Calculated properties

We ran r²SCAN+rVV10 with HSE06 band edges on a monoclinic ZnSiO$_{3}$(100)/cubic Si(111) junction and found that its valence offset (film less substrate) is -3.20 eV and its conduction offset (film less substrate) is 1.24 eV.
When Pd2Ge on Ge(111) is calculated with r²SCAN, the interface energy is 0.756 J/m².
We ran HSE06 with r²SCAN's spin-orbit shift on a ZrSeS/PtTe$_{2}$ van der Waals heterostructure (remark: unreliable, as it has next to no gap) and found that its theoretical lower sheet's gap is 0.646 eV and its theoretical upper sheet's gap is 1.38 eV.
When Rh(001) deposited on bismite-type Bi$_{2}$O$_{3}$(−101) is calculated with r²SCAN+rVV10 with HSE06 band edges, the electron barrier is 1.65 eV.
When SrTa$_{2}$Sb$_{2}$O$_{9}$ (space group #42) is calculated with GGA-PBEsol, the density is 7.19 g/cm³ and the energy above competing phases is 28 meV/atom.
We ran r²SCAN+rVV10 with HSE06 band edges on a polar orthorhombic ZrO$_{2}$(210)/trigonal GeO$_{2}$(10-10) junction and found that its valence offset (film less substrate) is 0.855 eV and its conduction offset (film less substrate) is 0.923 eV.
We ran r²SCAN+rVV10 on Pnma ZrPtGe(100) on P63/mcm Ti5Si3(10-11) and found that its shortest distance across is 2.42 Å.
We ran r²SCAN with HSE06 band edges on VSi$_{2}$/AlAs(001) (remark: this method failed a lab check: a barrier's change between two contacts on one III–V crystal; this method failed a lab check: a barrier's change between two nitrides or other such compounds on Si or Ge) and found that its electron barrier is 1.13 eV and its hole barrier is 0.861 eV.
We ran r²SCAN+rVV10 on face-centered cubic Au(110)/orthorhombic perovskite NdScO$_{3}$(001) (remark: this method failed a lab check: work of separation) and found that its work of separation is 1.15 J/m².
We ran r²SCAN+rVV10 with HSE06 band edges on P-6m2 NbN(10-12) on I-4 ZnIn2Se4(001), fit 4 (remark: this method failed a lab check: a barrier's change between two metals on one substrate) and found that its electron barrier is 0.604 eV and its hole barrier is 1.21 eV.
When the a-Al$_{0.9}$Lu$_{0.1}$O$_{1.5}$–GaN interface is calculated with dielectric-dependent PBE0 (remark: a learned potential made the glass), the theoretical insulator gap is 6.84 eV.
When a CaI$_{2}$/MoTe$_{2}$ van der Waals heterostructure is calculated with r²SCAN+rVV10, the binding energy is 10.9 meV/Å², the spacing is 3.91 Å and the interface dipole is -0.0751 eV.